a MgSiN2(010)/rhombohedral Ga2O3(01-12) stack was studied in r2SCAN+rVV10, where its work of separation equals 3.47 J/m², its shortest distance across equals 1.68 Å and its interface dipole equals -0.710 eV.

a TiN(100)/Mn2Au(001) stack was studied in r2SCAN+rVV10, where its work of separation equals 1.78 J/m², its shortest distance across equals 1.95 Å and its contact potential equals -1.12 eV.

Within HSE06 + SOC, In0.4375Ga0.5625As/Al0.375Ga0.625As0.6875Sb0.3125 on GaAs(001) is found to have an electron barrier from the first layer into the second of 0.671 eV, a hole barrier from the first layer into the second of -0.131 eV, a theoretical first layer's gap of 0.784 eV and a theoretical second layer's gap of 1.32 eV.

Within r2SCAN+rVV10, a TaC(100)/SiC(110) (F-43m) stack is found to have a shortest distance across of 1.53 Å and an interface dipole of -1.39 eV.

1L ZrSe2 in contact with Ca2N was studied in r2SCAN+rVV10 with HSE06 band edges (remark: this method failed a lab check: a barrier's change between two contacts, against spectra), where its electron barrier equals 0.143 eV and its hole barrier equals 0.900 eV.

a RbLuO2(10-14)/RbTmS2(10-14) stack was studied in r2SCAN+rVV10, where its work of separation equals 0.627 J/m², its shortest distance across equals 2.13 Å and its interface dipole equals -1.62 eV.

pyrochlore-type WO3 was studied in r²SCAN, where its net moment equals 0.00 μB/atom.

a CaS(100)/Au2O3(110) stack was studied in r2SCAN+rVV10, where its shortest distance across equals 2.29 Å.

Within r2SCAN+rVV10, Fm-3m KCl(100) on I-42m Cu2CdGeTe4(001) is found to have a work of separation of 0.287 J/m², a shortest distance across of 2.41 Å and an interface dipole of -0.997 eV.

Within r2SCAN+rVV10, a SrWO4(001)/Bi2MoO6(100) stack is found to have a work of separation of 1.20 J/m², a shortest distance across of 2.43 Å and an interface dipole of -0.524 eV.

Fm-3m InTe(100) on R-3c Al2O3(01-12) was studied in r2SCAN+rVV10, where its shortest distance across equals 2.36 Å and its interface dipole equals 0.179 eV.

Fm-3m NaF(100) on Fm-3m PbS(100), fit 2 was studied in r2SCAN+rVV10, where its work of separation equals 0.305 J/m², its shortest distance across equals 2.89 Å and its interface dipole equals -0.444 eV.